Simulation summary

Q: What does DFT-r2SCAN give for CoPd₈ (space group #139)?
A: The logarithmic volume derivative of the magnetic moment is 0.43 and the inverse volume compressibility is 181 GPa.

Q: What does DFT-r2SCAN give for Pr₂Ir₃Ge₅ (space group #72)?
A: The Pr-5d N(EF) per eV per Pr atom is 0.44, the Ir-5d N(EF) per eV per Ir atom is 0.36, the Ge-4s N(EF) per eV per Ge atom is 0.030 and the Ge-4p N(EF) per eV per Ge atom is 0.23.

Task: estimate the r²SCAN+rVV10 shifted to the HSE06 gap result for Cs₂AuPS₄ (space group #57).
Answer: direct absorption edge (α = 1 μm⁻¹) 3.26 eV, calculated blueshift of the absorption onset from the bandgap 0.23 eV, direct absorption edge (α = 10 μm⁻¹) 3.49 eV, direct absorption coefficient at 589 nm 0.00 per μm and ideal PCE at 0.5 μm absorber thickness (direct transitions only) 2.4 %

Task: estimate the DFT-r2SCAN result for Ti2Ta2VB6 (space group Cmmm).
Answer: ε2 at 3 eV excluding the intraband (Drude) term 15 and ε2 at 5 eV excluding the intraband (Drude) term 10